Simulation summary

Crystal; Case; Method; Remark; Segregation energy from a substitutional site in bulk RhAl (negative if bound) [eV]
substitutional Mg at the Al site of the Σ5 (310)[001] symmetric tilt grain boundary in CsCl-type RhAl; solute on the most highly compressed Al site, 0.84 nm² of boundary per solute atom; DFT-r2SCAN; not checked against measurements; 0.48